SiO₂/Si(001) interface (model 3), Si dangling bond (backed by three Si, a model of the Pb1 centre) near the interface, 1.0 Å into the Si from interface 1, total charge 0, reaction: Si• + H2 → Si-H + H | r2SCAN+rVV10 (remark: one path at one site in one model; the same calculation in HSE06 missed its lab check) | energy of the initial state with respect to the neutral dangling bond plus free H₂: 0.02 eV | energy at the top of the minimum-energy path relative to the unreacted neutral dangling bond and isolated H₂: 1.24 eV | final-state energy on the reaction path, measured from the unreacted neutral dangling bond and isolated H₂: 1.17 eV | reaction energy for infinitely separated reactants and products: 1.32 eV
Si DB backed by three N atoms near the GaN(11̄00)/Si₃N₄ interface, 5.0 Å into the amorphous Si3N4 from interface 2, total charge 0, reaction: Si• + H2 → Si-H + H | r2SCAN+rVV10 (remark: one path at one site in one model; the released atom ends up bonded, not free; an end point may not be fully relaxed; the bonds that change differ from those named; not checked against measurements) | energy of the initial state with respect to the neutral dangling bond plus free H₂: 0.51 eV | reaction energy for infinitely separated reactants and products: 0.87 eV
a C dangling bond (backed by three Si) near the interface of SiO2 on the polar faces of 4H-SiC (model 2), 0.8 Å into the 4H-SiC from interface 2, the C face, (000-1), of 4H-SiC against SiO2, total charge 0, reaction: C• + H2 → C-H + H | RPBE (remark: one path at one site in one model; the same calculation in HSE06 missed its lab check) | energy of the initial state with respect to the neutral dangling bond plus free H₂: 0.31 eV | energy at the top of the minimum-energy path relative to the unreacted neutral dangling bond and isolated H₂: 1.30 eV | final-state energy on the reaction path, measured from the unreacted neutral dangling bond and isolated H₂: 0.55 eV | reaction energy for infinitely separated reactants and products: 0.47 eV
germanium dangling bond backed by three germanium atoms near the interface between nitrided GeO₂ and (001) germanium, 0.9 Å into the Ge from interface 2, total charge 0, reaction: Ge• + H2 → Ge-H + H | r2SCAN+rVV10 (remark: one path at one site in one model; the released atom ends up bonded, not free; not checked against measurements) | energy of the initial state with respect to the neutral dangling bond plus free H₂: -0.11 eV | energy at the top of the minimum-energy path relative to the unreacted neutral dangling bond and isolated H₂: 1.51 eV | final-state energy on the reaction path, measured from the unreacted neutral dangling bond and isolated H₂: 0.76 eV | reaction energy for infinitely separated reactants and products: 1.72 eV
dangling bond on a silicon atom with two Si and one O nearest neighbors, in the vicinity of the HfSiO₄/Si(001) interface, 0.7 Å into the Si from interface 1, the upper (001) face of Si against HfSiO4, total charge 0, reaction: Si• + H2 → Si-H + H | HISS (remark: one path at one site in one model; the released atom ends up bonded, not free; the same calculation in HSE06 missed its lab check) | energy of the initial state with respect to the neutral dangling bond plus free H₂: 0.17 eV | energy at the top of the minimum-energy path relative to the unreacted neutral dangling bond and isolated H₂: 1.02 eV | reaction energy for infinitely separated reactants and products: 0.91 eV
an N dangling bond (backed by two Al and one Ga) near the interface of SiO2 on the polar faces of Al0.25Ga0.75N, 0.8 Å into the Al0.25Ga0.75N from interface 2, the N face, (000-1), of Al0.25Ga0.75N against SiO2, total charge 0, reaction: N• + H2 → N-H + H | RPBE (remark: one path at one site in one model; not checked against measurements) | energy of the initial state with respect to the neutral dangling bond plus free H₂: 1.09 eV | energy at the top of the minimum-energy path relative to the unreacted neutral dangling bond and isolated H₂: 1.09 eV | final-state energy on the reaction path, measured from the unreacted neutral dangling bond and isolated H₂: 0.69 eV | reaction energy for infinitely separated reactants and products: 0.07 eV
Ge•(Si₂Ge) dangling bond near the relaxed Si₀.₂₅Ge₀.₇₅(001)/SiO₂ boundary, 0.9 Å into the Si0.25Ge0.75 from interface 1, total charge 0, reaction: Ge• + H2 → Ge-H + H | RPBE (remark: one path at one site in one model; the released atom ends up bonded, not free; the same calculation in HSE06 missed its lab check) | energy of the initial state with respect to the neutral dangling bond plus free H₂: 0.19 eV | energy at the top of the minimum-energy path relative to the unreacted neutral dangling bond and isolated H₂: 0.85 eV | reaction energy for infinitely separated reactants and products: 1.51 eV
Si dangling bond (Si_2Ge≡Si•) near the interface between nitrided SiO₂ and Si₀.₇₅Ge₀.₂₅(110) strained to the Si lattice, 0.6 Å into the Si0.75Ge0.25 from interface 1, total charge 0, reaction: Si• + H2 → Si-H + H | r2SCAN+rVV10 (remark: one path at one site in one model; the released atom ends up bonded, not free; the same calculation in HSE06 missed its lab check) | energy of the initial state with respect to the neutral dangling bond plus free H₂: 0.16 eV | energy at the top of the minimum-energy path relative to the unreacted neutral dangling bond and isolated H₂: 1.12 eV | final-state energy on the reaction path, measured from the unreacted neutral dangling bond and isolated H₂: 0.45 eV | reaction energy for infinitely separated reactants and products: 1.21 eV
Si2=N• dangling bond near the Si₃N₄/Si(001) interface, 0.4 Å into the Si from interface 1, total charge 0, reaction: N• + H2 → N-H + H | LC-ωPBE (remark: one path at one site in one model; the released atom ends up bonded, not free; the reactants have a lower arrangement; not checked against measurements) | energy of the initial state with respect to the neutral dangling bond plus free H₂: 0.76 eV
Si dangling bond (backed by one Ge, one O and one Si) near the interface of HfO₂/SiO₂ on Si₀.₅Ge₀.₅(001) strained to Si, 0.4 Å into the Si0.5Ge0.5 from interface 4, the lower (001) face of Si0.5Ge0.5 against SiO2, total charge 0, reaction: Si• + H2 → Si-H + H | RPBE (remark: one path at one site in one model; the released atom ends up bonded, not free; the same calculation in HSE06 missed its lab check) | energy of the initial state with respect to the neutral dangling bond plus free H₂: 0.08 eV | energy at the top of the minimum-energy path relative to the unreacted neutral dangling bond and isolated H₂: 1.12 eV | reaction energy for infinitely separated reactants and products: 1.10 eV
•N≡Ga3 center near the SiO₂ interface with polar GaN surfaces, 0.8 Å into the GaN from interface 2, the N face, (000-1), of GaN against SiO2, total charge 0, reaction: N• + H2 → N-H + H | RPBE (remark: one path at one site in one model; not checked against measurements) | energy of the initial state with respect to the neutral dangling bond plus free H₂: 0.09 eV | final-state energy on the reaction path, measured from the unreacted neutral dangling bond and isolated H₂: -0.09 eV | reaction energy for infinitely separated reactants and products: -0.15 eV
Ga dangling bond back-bonded to three N atoms near the interface of Si₃N₄ on the polar faces of Al₀.₂₅Ga₀.₇₅N, 0.6 Å into the Al0.25Ga0.75N from interface 1, the metal face, (0001), of Al0.25Ga0.75N against Si3N4, total charge 0, reaction: Ga• + H2 → Ga-H + H | HISS (remark: one path at one site in one model; the released atom ends up bonded, not free; an end point may not be fully relaxed; the path dips below its start; not checked against measurements) | energy of the initial state with respect to the neutral dangling bond plus free H₂: 0.77 eV
Si dangling bond (backed by one Ge, one O and one Si) near the interface of HfO₂/SiO₂ on Si₀.₇₅Ge₀.₂₅(001) strained to Si, 0.6 Å into the Si0.75Ge0.25 from interface 1, the upper (001) face of Si0.75Ge0.25 against SiO2, total charge 0, reaction: Si• + H2 → Si-H + H | RPBE (remark: one path at one site in one model; the released atom ends up bonded, not free; the same calculation in HSE06 missed its lab check) | energy of the initial state with respect to the neutral dangling bond plus free H₂: 0.39 eV | energy at the top of the minimum-energy path relative to the unreacted neutral dangling bond and isolated H₂: 1.15 eV | reaction energy for infinitely separated reactants and products: 1.28 eV